## LiPd in P-6m2, no. 187, at the r2SCAN equilibrium geometry
DFT-r2SCAN results
⟨vF⟩: 9.59 ×10⁵ m/s

## VSi2 in P6222, no. 180, free-standing (0001) slab, 0.63 nm thick,, 3 monolayers
DFT-r2SCAN results
remark: not checked against measurements; magnetic here, unlike the bulk, perhaps spuriously
energy per atom relative to the bulk crystal at 0 K: 0.513 eV per atom
(E − E_bulk)/A at 0 K (A the nominal surface area): 2.08 J m⁻²

## gaseous MnCp2, name: bis(cyclopentadienyl)manganese
B2GP-PLYP-D3(BJ)//ωB97X-D3(BJ) results
remark: this method's mean absolute error is over its lab check's limit; a ground state's spin is unsure
adiabatic ionisation energy: 5.79 eV

## bilayer of GaSe-type In2SSe (S-In-In-Se from the bottom) on InSe in AbbA CaaC stacking, stacking written from the bottom layer up, anion sites capitalized, lattice mismatch fully accommodated by strain
HSE06-D3(BJ) on r²SCAN+rVV10 geometries results
remark: not checked against measurements; sensitive to the layer spacing, which this method didn't relax
ΔE vs. AbbA BccB stacking: 0.67 meV per unit cell

## OH-terminated m-ZrO2(-111) (4.5 bridging OH nm⁻²), N atom (in C9H24N3Zr; bonded to 2 C and Zr) of the adsorbed product of the step O-H* + Zr(NEtMe)4 → O-Zr(NEtMe)3* + HNEtMe, θ = 0.75 nm⁻²
PBEsol ΔSCF on r²SCAN+rVV10 geometries results
remark: its lab check passed, but had no case like this; the product may have lower forms
N 1s binding energy (referenced to the vacuum level of the adsorbate-free surface, calibrated to one measured line): 402.29 eV

## wurtzite-type AlN with neodymium substituted on 25% of the cation sites, no applied stress, one SQS realization with cell contents Al36Nd12N48
r²SCAN+rVV10 results
mean qB(Al): 2.48 e
mean qB(Nd): 1.84 e
mean qB(N): -2.32 e

## glassy InGaZnO4, O atom (bonded to 1 Ga and 2 Zn; 3.32 Å from the defect) at an O vacancy holding one H (charge +1; as H on metal; the missing O was bonded to 1 In, 2 Ga and 1 Zn; nearest metals Ga at 1.8 Å, Zn at 2.1 Å, In at 2.3 Å, Ga at 2.3 Å and Ga at 3.4 Å)
LAK on r²SCAN geometries results
remark: such values missed their lab check; a learned potential made the glass
nuclear quadrupole coupling constant C_Q of ¹⁷O: -4.18 MHz

## one Sc atom on free-standing graphene with a six-atom hole (one ring) whose 6 rim atoms are replaced by N
rev-vdW-DF2 on r²SCAN+rVV10 geometries results
remark: the same calculation in r2SCAN+rVV10 missed its lab check
adsorption energy at the most stable site, relative to the isolated atom (positive = bound): 7.38 eV
energy at the global minimum site vs. adatom on the pristine sheet: -5.83 eV

## gas-phase dissociative electron attachment e⁻ + RuCpCl(CO) → RuCp(CO)⁻ + Cl
PBE0-D3(BJ)//ωB97X-D3(BJ) results
remark: not checked against measurements
minimum energy thermochemically required for the reaction at 0 K: 2.83 eV

## gas-phase ion-pair formation e⁻ + WPhF5 → WPhF4⁺ + F⁻ + e⁻
PBE0-D3(BJ)//ωB97X-D3(BJ) results
remark: not checked against measurements
minimum energy thermochemically required for the reaction at 0 K: 8.57 eV

## SiC in P63mc, no. 186, Bi occupying the Si lattice site at a (4,4)-type quadruple Shockley fault lying in the (0001) plane, 4H polytype, Zhdanov stacking sequence running towards the silicon face, in the +1 charge state
HSE06 on r²SCAN geometries (VASP) results
remark: not checked against measurements; uncertain by about 0.01 eV from the potential step across the fault
segregation energy (on the site nearest the fault plane, negative if bound, from the bulk's hexagonal site, from the side of the polar fault on which the guest's energy is lower): 0.127 eV

## CN on the Al-terminated (110) surface of Al3Ta
optB88-vdW//rev-vdW-DF2 results
remark: the same calculation in rev-vdW-DF2 missed its lab check
formation energy relative to CH4(g), NH3(g) and H2(g): 2.16 eV

## gas-phase dissociative electron attachment e⁻ + ScEtCl2 → ScCl2 + C2H5⁻
r²SCAN-D4//ωB97X-D3(BJ) results
remark: not checked against measurements
minimum energy thermochemically required for the reaction at 0 K: 3.26 eV

## amorphous In-Ga-Zn-O (In:Ga:Zn = 1:1:4), O atom (bonded to 1 In and 3 Zn at 1.91 to 2.25 Å), quenched structure 2, no defects
HSE06 on r²SCAN geometries results
remark: such values missed their lab check; a learned potential made the glass; the sign means little, as η is near 1
nuclear quadrupole coupling constant C_Q of ¹⁷O: 0.97 MHz

## Si4O5N2 on (001) silicon, Si dangling bond (backed by three Si, a model of the Pb1 centre) near the interface, 1.0 Å into the Si from interface 2, total charge 0, reaction: Si• + H2 → Si-H + H
DFT-r2SCAN results
remark: one path at one site in one model; the released atom ends up bonded, not free; the same calculation in HSE06 missed its lab check
EIS relative to neutral DB + H2(g): 0.37 eV
transition-state energy relative to the isolated neutral dangling bond and gas-phase H2: 1.30 eV
FS energy referenced to the separated reactants, neutral dangling bond and gas-phase H2: 0.80 eV
asymptotic reaction energy (separated reactants to separated products): 1.32 eV

## wet-etch step in which HF(aq) with HCl(aq) cleaves the Si-Si bond of Si(SiH3)2(OH)-SiH3 (cluster model of Si), 3 extra explicit H2O, [preassociated etchant] = 1 M, associative mechanism
PBE0-D3(BJ)/SMD//B3LYP-D4 results
remark: this method missed its lab check
free energy of activation ΔG_act (25 °C, max. rise from reactants or any prior minimum): 122.1 kJ mol⁻¹
log10 of the reaction rate per bond in 1/s from the Eyring equation at 25 °C with the preassociated etchant complex at 1 M: -8.6

## gas-phase reaction ZrCl(OiPr)3 → Zr(OiPr)3 + Cl
ωB97M-V//PBE0-D3(BJ) results
remark: not checked against measurements
bond dissociation enthalpy at 298 K: 511.1 kJ mol⁻¹
Gibbs free energy of reaction at 298 K and 1 bar: 464 kJ mol⁻¹
Gibbs free energy of reaction at 500 K and 1 bar: 431 kJ mol⁻¹
Gibbs free energy of reaction at 700 K and 1 bar: 398 kJ mol⁻¹

## wurtzite ZnO, Va_Zn–Va_O center, charge +2, spin 1, about Cs symmetry, nucleus: O with 3 Zn at 1.90 to 1.91 Å, 3.38 Å from the atom with the most spin
r²SCAN on HSE06 geometries results
remark: in a test radical the isotropic part was over 25% off the all-electron value
a_iso(¹⁷O): -11.7 MHz
¹⁷O dipolar hyperfine coupling T (A∥ = a_iso + 2T): -9.63 MHz

## gaseous ReF3
PBE0-D3(BJ) results
dipole moment of the molecule, μ: 0.00 D
HOMO energy, E_HOMO: -6.45 eV
calculated HOMO–LUMO gap: 3.82 eV
zero-point correction: 16.5 kJ mol⁻¹
S°(298 K): 312 J/(mol K)
harmonic wavenumber of the most intense infrared absorption: 742 cm-1

## oxygen vacancy near the a-Al2O3/a-InGaZn4O7 interface, 0.2 Å into the a-InGaZn4O7 from interface 2
HISS results
remark: one site in one model; a metastable level in HSE06; the same calculation in HSE06 missed its lab check
ε(+1/0) − E_VBM, a-InGaZn4O7: 2.40 eV

## wurtzite-type ZnO with magnesium substituted on 66.7% of the cation sites, (0001) film, εxx = εyy = +2%, single SQS cell (Mg32Zn16O48)
DFT-r2SCAN results
remark: not checked against measurements
a: 3.328 Å
lattice constant c: 4.974 Å

## amorphous Al2O3 on amorphous InGa3Zn2O8, O atom (bonded to 3 Al at 1.78 to 1.95 Å and 1 Zn at 2.01 Å; 1.1 Å into the amorphous Al2O3 from the interface) in a stack
r²SCAN ΔSCF on HSE06 geometries results
remark: atoms' shifts narrowly missed their lab check; one small model of the interface; includes this model's interface dipole
ΔBE(O 1s) vs. the amorphous InGa3Zn2O8 interior mean: 0.65 eV

## CH3C(CH2)CH3* on the N-terminated ε-TaN(10-11) surface
rev-vdW-DF2 results
ΔE_ZPE upon adsorption: 0 eV
net Bader charge of the adsorbate: -0.82 e
adsorption-induced work function change at a coverage of one adsorbate per 1.12 nm²: -0.47 eV
top harmonic vibrational frequency of the adsorbed species: 3017 cm-1

## RhCl2* + H* -> RhCl* + HCl* on Rh (111)
rev-vdW-DF2 results
remark: this method missed its lab check; only an estimate, as no saddle converged
activation barrier with respect to the separately adsorbed reactants: 1.76 eV

## the gas-phase dissociative ionization e⁻ + Zr(NMe2)(OH) → Zr(NMe2) + OH⁺ + 2 e⁻
B2GP-PLYP-D3(BJ)//ωB97X-D3(BJ) results
remark: not checked against measurements; a ground state's spin is unsure
minimum energy thermochemically required for the reaction at 0 K: 18.38 eV

## clean W(110), surface W atom (bonded to 10 W, and to O of the adsorbate; 0.1 Å above the adsorbate-free surface's top heavy atom) beside intact adsorbed SiMe3(OMe), θ = 0.88 nm⁻²
RPBE ΔSCF on r²SCAN+rVV10 geometries results
remark: its lab check passed, but had no case like this
BE(W 4f7/2) relative to the Fermi edge with single-line experimental calibration: 31.39 eV
W 4f7/2 chemical shift referenced to the substrate's own W 4f7/2 line: 0.00 eV

## amorphous ternary oxide containing indium and zinc in a mole ratio of 1 to 2, O atom (bonded to 2 In and 2 Zn; 3.16 Å from the defect) at an O vacancy holding one H (charge +1; as H on metal; the missing O was bonded to 4 In; nearest metals In at 1.9 Å, In at 2.2 Å, In at 2.5 Å, Zn at 2.9 Å and In at 2.9 Å)
HSE06 on r²SCAN geometries results
remark: such values missed their lab check; a learned potential made the glass
nuclear quadrupole coupling constant C_Q of ¹⁷O: 2.88 MHz

## β-Si3N4, Sc_Si
DFT-r2SCAN results
number of unpaired electrons in the 0 charge state: 1
number of unpaired electrons in the -1 charge state: 0.0
number of unpaired electrons in the -2 charge state: 1
μ_Sc in the PAW sphere at defect charge state q = -2: 0.31 μ_B

## aqueous-phase HF2⁻ attack cleaving the Nb–N linkage of the NbO(OH)2-NHNbO(OH)2 cluster representing an oxidized niobium nitride surface, explicit solvation by 3 further H2O, 1 mol dm⁻³ etchant, mechanism in which the metal first coordinates the new ligand
LC-ωPBE-D3(BJ)/SMD//B3LYP-D4 results
remark: this method missed its lab check; includes the metal's uptake of water; the metal may hold too few waters; forms with a further bridge, which can be much lower, were left out
G(reactant complex) − G(separated reactants) at 25 °C: -52.1 kJ mol⁻¹
G_rel of the 1st TS (forming Nb–F bond, 25 °C, zero at separated reactants): -14.4 kJ mol⁻¹
relative Gibbs energy of intermediate 1 (bond intact, new group other than H2O on the metal center, 25 °C, separated reactants = 0): -101.7 kJ mol⁻¹
G(TS2) − ΣG(isolated reactants) for the Nb–F bond-forming step at 25 °C: -89.0 kJ mol⁻¹
free energy of intermediate 2, with the bond unbroken and a new non-aqua ligand on the metal centre, relative to the isolated reactants at 25 °C: -108.0 kJ mol⁻¹
Gibbs free energy of the product complex relative to the separated reactants at 25 °C: -130.6 kJ mol⁻¹

## CoSi in P213
PBEsol + non-self-consistent spin-orbit coupling on rescaled r²SCAN geometries results
remark: not checked against measurements
bulk ballistic G/A along [001] (T = 300 K): 0.0743 ×10¹⁵ S/m²

## polar o-phase ZrO2 (Pca2_1) doped with Al on 6.25% of cation sites, with 1.56% of the O sites vacant for charge compensation and a further 3.12% vacant uncompensated, no applied stress, one SQS realization with cell contents Zr30Al2O61
DFT-r2SCAN results
remark: not checked against measurements
bulk modulus (Voigt–Reuss–Hill average): 198 GPa
arithmetic mean of the Voigt and Reuss shear moduli: 87 GPa

## the reaction C2H5* + O* → CH3CH* + OH* on Mo(110)
RPBE//rev-vdW-DF2 results
activation barrier with respect to the separately adsorbed reactants: 1.41 eV